DFT results

LaMgPt2Al (space group I-4m2) / DFT (r2SCAN) / atomic volume 20 Å^3/atom